* Cu2Ge2MoTe5 (P-1): r2SCAN+rVV10 average volume per atom 25.7 Å³/atom
* SiTeSe (C2/m): r2SCAN+rVV10 enthalpy of formation -0.26 eV per atom
* TlMg2OsO6 (P-31c): HSE06 average volume per atom 11.9 Å³/atom
* LiZn2FeTe4 (I-42m): r2SCAN+rVV10 magnetization M 0.00 μB per atom
* HfTe2O5F2 (Cmme): G0W0 with spin-orbit coupling calculated band gap 5.82 eV
* SrAlSbO4 (P2_1/c): r²SCAN density 4.08 g/cm^3, energy relative to competing phases 148 meV per atom, cohesive energy of the solid 5.28 eV per atom
* Mn4Ga (R-3m): r²SCAN site magnetic moment (max.) 3.74 μB, saturation magnetization 0.00 T, magnitude of the spin polarisation P at the Fermi energy 0.00 %, energy advantage of parallel spin alignment over the best alternative arrangement -164.5 meV per magnetic atom
* Ti5W3In2 (P4/nmm): r²SCAN enthalpy of formation -0.16 eV per atom
* GaSiAsO5 (P21): r2SCAN+rVV10 average volume per atom 13.1 Å³/atom
* Ca5MgFe4(CO2)2(CO3)12 (P-1): r²SCAN enthalpy of formation -1.88 eV per atom
* Mg3TaO5 (P2_1/m): r²SCAN density 5.99 g/cm^3, energy relative to competing phases 146 meV per atom, cohesive energy of the solid 5.88 eV per atom
* Ca3Sc (P312): r²SCAN magnetization M 0.00 μB per atom
* KAuO2 (P2_1/c): HSE06 calculated band gap 2.51 eV
* Sn2O4Se (P2): r2SCAN+rVV10 enthalpy of formation -1.58 eV per atom
* Hf2Zr2CrFeAl6 (P-3m1): r²SCAN magnetization M 0.09 μB per atom
* AgRuTaO5 (Imma): r²SCAN site magnetic moment (max.) 0.98 μB, saturation magnetization 0.00 T, energy advantage of parallel spin alignment over the best alternative arrangement -152 meV per magnetic atom